Simulation summary

compound; symmetry; case; functional; remark; result
alpha-quartz SiO2; P3221; Zr on Si's site next to interstitial F, charge 0, spin 1/2, about C1 symmetry, nucleus: O with 2 Si at 1.61 Å, 2.42 Å from the atom with the most spin; HSE06; -; "¹⁷O A-tensor eigenvalue of smallest magnitude 1.50 MHz; principal component of A(¹⁷O) with the second-largest magnitude 1.67 MHz; largest-magnitude principal value of the ¹⁷O hyperfine tensor -23.3 MHz; core-polarisation term of the isotropic ¹⁷O HFCC 6.58 MHz"
the second intermediate in the aqueous cleavage of the Si-Si bond of SiH3-SiH3 (a cluster model of silicon) by OH⁻; -; "1 further explicit water, etchant at 1 mol/L, associative path; at this point: with the bond broken and a new group on the center"; B3LYP-D4/C-PCM; -; "r(Si–Si_leaving) 4.163 angstrom; length of the new Si-O bond 1.654 angstrom; angle between the newly bound group and the leaving group at the reaction center 46 degrees"
additional iridium atom in the amorphous Na2Si2O5 matrix; -; charge +1, Fermi level at mid-gap, mean over cells' lowest sites; DD-PBE0 on r2SCAN geometries; "not checked against measurements; a learned potential made the glass"; incorporation energy relative to an isolated Ir atom -3.59 eV
amorphous In-Ga-Zn oxide (In:Ga:Zn = 2:1:3); -; "Zn atom (with a share of the trapped electrons; neighbours O at 1.93, 2.00 and 2.01 Å; nearest metal In at 2.52 Å; 1.86 Å from the defect) at an O vacancy (charge 0; the missing O was bonded to 3 In and 1 Zn; nearest metals In at 1.7 Å, Zn at 1.9 Å, In at 2.5 Å, In at 2.6 Å and In at 3.2 Å)"; HSE06 on r2SCAN geometries; "such values missed their lab check; a learned potential made the glass; includes a lasting rearrangement of the glass"; "⁶⁷Zn quadrupole coupling constant (C_Q) 15.5 MHz; asymmetry parameter of the nuclear quadrupole interaction 0.21"
aqueous cleavage of the Si-H bond of Si(OSiH3)(SiH3)2-H (a cluster model of silicon's native oxide) by F⁻ with NH4⁺; -; 3 further explicit waters, etchant at 1 mol/L, its parts already together, associative path; PBE0-D3(BJ)/SMD//B3LYP-D4; this method missed its lab check; "ΔGRC relative to isolated reactants (T = 25 °C) 20.9 kJ mol⁻¹; Gibbs free energy of the intermediate (adduct) relative to the separated reactants at 25 °C 33.5 kJ mol⁻¹; Gibbs energy change from the separated reactants to transition state 2 (Si–H bond scission accompanied by hydrogen transfer) at 25 °C 69.3 kJ mol⁻¹; ΔGPC relative to isolated reactants (T = 25 °C) -32.0 kJ mol⁻¹"
amorphous InGaZnO4 (cooled at 3 K/ps); -; "O atom (bonded to 1 In, 1 Ga and 1 Zn; 2.85 Å from the defect) at an O vacancy (charge 0; the missing O was bonded to 1 In, 1 Ga and 1 Zn; nearest metals Ga at 1.6 Å, Zn at 1.6 Å, In at 1.9 Å, Ga at 3.5 Å and Ga at 3.6 Å)"; r²SCAN; "such values missed their lab check; a learned potential made the glass"; "¹⁷O quadrupole coupling constant (C_Q) 5.27 MHz; asymmetry parameter of the nuclear quadrupole interaction 0.18"
the reaction HN(CH3)2* → CH3NHCH2* + H* on Co/Si-terminated CoSi2(110); -; -; rev-vdW-DF2; -; "dTS(C-H), breaking bond 1.54 angstrom; transition-state imaginary-mode wavenumber with immobile slab atoms, sign dropped 837 cm^-1; q_ads(TS), net Bader charge -0.36 e; zero-point vibrational energy correction to the forward reaction barrier -0.16 eV"
parallel bilayer of MoSi2N4 with its upper layer shifted 1/6 of the cell's long diagonal from AbBcBbA AbBcBbA stacking; -; at +2% biaxial strain, sites lettered from the bottom, anions in capitals, AbBcBbA BcCaCcB is at 1/3; r2SCAN+rVV10; not checked against measurements; "ΔE w.r.t. AbBcBbA BcCaCcB stacking 43.00 meV per unit cell; perpendicular distance between facing atomic planes of neighbouring layers 3.272 angstrom; potential step (top vacuum minus bottom vacuum) 30.5 mV"
amorphous-phase Ta3N5; -; one Ar atom, at one cell's bottleneck, in a ring of 5 Ta and 5 N atoms, centred 1.58 Å from the nearest atom of the undisturbed glass, closest contact Ar to N 2.49 Å, at the transition state; r2SCAN+rVV10; "a learned potential made the glass; bonds of the glass change; a lower path may be missing"; "largest harmonic wavenumber of the guest species with the host immobilized 310 cm^-1; 2nd largest harmonic wavenumber of the guest species with the host immobilized 240 cm^-1"
β-Si3N4; -; Al_Si-Si_N complex, on the N site with 3 Si neighbours at a mean 1.73 Å, net spin 1 μB at charge +3 and 0 μB at charge +2, in a metastable form at charge +2; HISS; "one charge is never the lowest (negative U); such values missed their lab check"; "reorganisation energy λ for q = +3, starting at the q = +2 equilibrium geometry 1.25 eV; Huang–Rhys factor in charge state +3, starting from the geometry of charge state +2 21; energy of the effective phonon mode at charge +3, 1D configuration coordinate for the +3/+2 transition 54 meV; reorganisation energy λ for q = +2, starting at the q = +3 equilibrium geometry 1.38 eV; Huang–Rhys factor in charge state +2, starting from the geometry of charge state +3 26; energy of the effective phonon mode at charge +2, 1D configuration coordinate for the +3/+2 transition 47 meV"
hexagonal BN; -; C_B-Si_B complex, at the measured lattice, charge 0, C1 symmetry; HSE06; -; smallest bond length r(C–N) at the defect centre 1.321 angstrom
non-crystalline Ga-Zn oxide of metal composition Ga:Zn = 1:2; -; "O atom (bonded to 1 Ga and 2 Zn; 3.74 Å from the defect) at interstitial H (charge +1; as a hydroxyl; nearest metals Zn at 2.4 Å, Zn at 2.4 Å, Zn at 2.4 Å, Ga at 2.6 Å and Zn at 2.8 Å)"; r²SCAN; "not checked against measurements; a learned potential made the glass; includes a lasting rearrangement of the glass; without the cell's charged background, about 0.2 eV higher per unit of positive charge; with the core hole its sign may differ"; "O 1s BE shift (initial state only) vs. mean O BE of the defect-free film -0.60 eV; initial-state ΔBE(O 1s) vs. the same atom without the defect -0.30 eV"
the gas-phase abstraction Cu(Me-amd) + O → Cu(CH3NC(CH3)NCH2) + OH; -; Me-amd: N,N'-dimethylacetamidinate; ωB97M-V//ωB97X-D3(BJ); -; "Eckart transmission coefficient for the highest-energy transition state at 100 °C 1; Eckart transmission coefficient for the highest-energy transition state at 200 °C 1; Eckart transmission coefficient for the highest-energy transition state at 300 °C 1; Eckart transmission coefficient for the highest-energy transition state at 400 °C 1"
α-Al2O3; R-3c; C on Al's site next to C on Al's site, charge +4, Ci symmetry, local vibrational mode: the 3rd highest of 6, shared by the defect's C and C; r²SCAN; its lab check passed, but had no case like this; Δω_harm (¹²C→¹³C at both defect C atoms) -38.3 cm^-1
surface reaction Si2H6* → SiH3SiH2* + H* on the (110) face of CsCl-type RuSi with mixed Ru–Si termination and 6.2 preadsorbed CO per nm²; -; 0.97 nm² cell; rev-vdW-DF2; "this method missed its lab check on clean surfaces' barriers; the saddle has no imaginary mode on a rigid slab; it binds differently on the clean surface"; change in transition-state energy from the clean surface, with both energies relative to the gas 1.80 eV
ordered Hf0.5Zr0.5O2; #7; Rh_Hf center, net spin 1 μB at charge 0 and 0 μB at charge -1; DD-r2SCAN; such values missed their lab check; "Eem for electron capture at q = 0 (vertical, if radiative) 3.13 eV; vertical absorption energy for exciting an electron from the defect at charge -1 to the conduction band 4.98 eV"
abstraction reaction WOF4 + GeH3 → WOF3 + GeH3F in the gas phase; -; -; ωB97X-D3(BJ); -; "S(products) − S(reactants) at 298 K and 1 bar 32.1 J/(mol K); zero-point energy correction to the reaction enthalpy 4.0 kJ mol⁻¹"
an extra Rh atom in amorphous In2O3; -; charge +3, Fermi level at mid-gap, mean over cells' lowest sites; PBEsol on r2SCAN geometries; "not checked against measurements; a learned potential made the glass; charge or spin leaves the guest in some cells; this method may prefer other sites"; "dissolution energy relative to bulk Rh -2.00 eV; incorporation energy relative to an isolated Rh atom -8.67 eV"
cubic Y2O3; -; Sb_Y center, on the Y site with 6 O neighbours at a mean 2.28 Å, net spin 0 μB at charge 0 and 1 μB at charge -1, in a metastable form at charge 0; HISS; "one charge is never the lowest (negative U); the carrier changes its orbital on the way; one vibration describes it poorly; from an extrapolated curve; such barriers missed their lab check, and real ones can be far lower"; "ΔEb for electron capture, q = 0 (classical, from potential energy curves along the configuration coordinate) 0.17 eV; nonradiative electron capture barrier in the Marcus approximation, charge state 0 before capture 0.11 eV"
reaction Ru(cymene)(chd)* + O* → Ru(cyclo[CH2CHCHCHCHCH])(cymene)* + OH* on Ru(0001) precovered with 5.0 O per nm²; -; 1.59 nm² cell, chd: 1,3-cyclohexadiene, cymene: p-cymene; rev-vdW-DF2; "this method missed its lab check on clean surfaces' barriers; the clean surface's cell may differ in width"; change in transition-state energy from the clean surface, with both energies relative to the gas 0.29 eV
reaction Ni(tmeda)Cl2* → Ni(CH3N(CH2)CH2CH2N(CH3)CH3)Cl2* + H* on Ni/Si-terminated NiSi(111) precovered with 5.2 Cl per nm²; -; 1.54 nm² cell, tmeda: tetramethylethylenediamine; harmonic transition-state theory on RPBE//rev-vdW-DF2; "the layer rearranges into a higher form than its reference, and a lower one may exist; the search may have missed a lower arrangement of the layer; may be too fast, as any rise to the separated fragments isn't counted; may be bound too weakly, as this method favours another spin; the reactant is unbound in this method, so this means little"; "log10 kf(200 °C) in s⁻¹ -11.3; log10 kf(300 °C) in s⁻¹ -7.2; log10 kf(400 °C) in s⁻¹ -4.3"
Mn2 cluster on freestanding monolayer MoS2 with one in 16 top S atoms missing; -; unreacted with the surface; rev-vdW-DF2; "the same calculation in r2SCAN+rVV10 missed its lab check; only one of the forms has an atom in the vacancy; the heaped form may be barely stable, or a saddle; its magnetic state differs between methods; the flat form isn't level"; energy change on going from the flat-lying to the heaped or upright form 2.23 eV
platinum in place of an titanium atom in amorphous Ti47N33O20; -; mean over sites; r²SCAN; "not checked against measurements; a learned potential made the glass; other atoms move most in some hops; some hops don't start from their lowest state; only 1 site gave a value; sites were chosen for an easy hop of the host's atom"; ΔE‡ for the hop into a neighboring Ti vacancy 0.64 eV
amorphous In-Ga-Zn oxide (In:Ga:Zn = 3:2:1); -; Ga atom (bonded to 5 O at 1.84 to 2.09 Å), defect-free, quenched sample 8; r2SCAN with semicore states; "such values missed their lab check; a learned potential made the glass; the sign means little, as η is near 1"; ⁷¹Ga NMR quadrupolar coupling parameter C_Q 17.7 MHz
the reaction SiH2I2* → SiH2I* + I* on Si-terminated C54-TiSi2(111) precovered with 10.3 Cl per nm²; -; 1.36 nm² cell; optB88-vdW//rev-vdW-DF2; "the same calculation in rev-vdW-DF2 missed its lab check on clean surfaces' barriers; the surface itself rearranges; the layer rearranges into a higher form than its reference, and a lower one may exist; an adsorbed state may be short-lived; the layer rearranges into a lower form than its reference; the layer has a lower arrangement that the search missed; the barrier may be too high, as the path starts above the reactants' lowest state; counts from the reactant's rearranged layer; the top may be too high, as its layer is in a higher form than the reactant's; may include a further rebuilding of the surface; no saddle was found on the path"; peak energy of the proposed pathway relative to the adsorbed products at infinite separation 2.33 eV
4H-SiC; P63mc; O on C's site next to S on C's site, 4H polytype, charge +1, spin 1/2, on the hexagonal site of C and the hexagonal site of C, about C1 symmetry, nucleus: Si with 1 O at 1.77 Å and 3 C at 1.84 to 1.88 Å, 3.22 Å from the atom with the most spin; DD-PBE0 on HSE06 geometries; "probably depends on the cell's size; sensitive to the k-mesh"; spin density integrated over the atom's Voronoi cell 0.012 electrons
Si(100)-(2×1):H with H–Si–Si–H dimers; -; "O atom (in Cl2OV; bonded to V) of the adsorbed product of the step Si-H* + VOCl3 → Si-VOCl2* + HCl, coverage 0.85 per nm²"; PBEsol ΔSCF on r2SCAN+rVV10 geometries; "its lab check passed, but had no case like this; the product may have lower forms; less sure, as electrons probably drifted into a level that the hole pulls down"; O 1s core ionization energy (relative to the vacuum level of the surface with no adsorbate, calibrated using one experimental peak) 535.43 eV
gaseous GeCl4(NHMe2); -; name: tetrachloro(dimethylamine)germanium; binary-encounter-Bethe (BEB) theory on G0W0 levels//ωB97X-D3(BJ); not checked against measurements; "100 eV total electron ionisation (EI) cross-section 24.4 Å²; 200 eV total electron ionisation (EI) cross-section 18.9 Å²; 500 eV total electron ionisation (EI) cross-section 10.8 Å²; 1000 eV total electron ionisation (EI) cross-section 6.48 Å²"
non-crystalline In-Zn oxide of metal composition In:Zn = 5:1; -; "In atom (with a share of the trapped electrons; neighbours O at 2.09, 2.22, 2.25, 2.37 and 2.40 Å; nearest metal In at 2.89 Å; 3.95 Å from the defect) at interstitial H (charge -1; as a hydroxyl; nearest metals In at 2.5 Å, In at 2.5 Å, In at 2.6 Å, In at 2.9 Å and In at 2.9 Å)"; HSE06 on r2SCAN geometries; "such values missed their lab check, which had only other elements; a learned potential made the glass; the structure isn't a minimum in HSE06; it may ionize in a larger cell; metals trap two of the electrons, and in HSE06 such forms are almost never as stable as charge +1; includes a lasting rearrangement of the glass"; "¹¹⁵In NMR quadrupolar coupling parameter C_Q -279 MHz; asymmetry parameter of the nuclear quadrupole interaction 0.70"
SiO2/Si0.75Ge0.25(110) stack with the Si0.75Ge0.25 coherently strained to silicon; -; "O atom (bonded to 2 Si at 1.62 to 1.65 Å with an angle of 146°; 3.3 Å from the defect's centre; 0.7 Å into the amorphous SiO2 from the interface) at a Si dangling bond (backed by two Si and one Ge) with added F (charge 0; 0.3 Å into the Si0.75Ge0.25 from the interface) in a stack"; PBEsol ΔSCF on HSE06 geometries; "atoms' shifts narrowly missed their lab check; one small model of the interface"; "O 1s binding energy shift relative to the average inside the defect-free amorphous SiO2 -1.01 eV; initial-state component of the O 1s binding-energy shift, referenced to the average peak position inside the pristine a-SiO2 0.03 eV; final-state relaxation component of the oxygen 1s photoemission shift from the average line inside the amorphous SiO2 before the defect is introduced -1.04 eV"
an O vacancy with added 2 H near the interface of Al2O3 on As-terminated GaAs(001); -; 1.8 Å into the amorphous Al2O3 from interface 1, the upper As-terminated (001) face of GaAs against Al2O3; HSE06; "one site in one model; the passivant doesn't stay bonded at the defect; its depth differs with its charge"; "net spin magnetic moment in charge state +1 1 μ_B; largest local magnetic moment by Hirshfeld analysis, on Al, charge state +1 0.22 μ_B"
amorphous In-Zn oxide (In:Zn = 2:1); -; "In atom (bonded to 5 O; 2.67 Å from the defect) at interstitial H (charge +1; as a hydroxyl; nearest metals Zn at 2.4 Å, In at 2.6 Å, In at 2.7 Å, In at 2.7 Å and Zn at 3.0 Å)"; r²SCAN; "not checked against measurements; a learned potential made the glass; includes a lasting rearrangement of the glass; without the cell's charged background, about 0.2 eV higher per unit of positive charge; with the core hole its sign may differ"; "In 1s BE shift (initial state only) vs. mean In BE of the defect-free film -0.14 eV; initial-state ΔBE(In 1s) vs. the same atom without the defect -0.11 eV"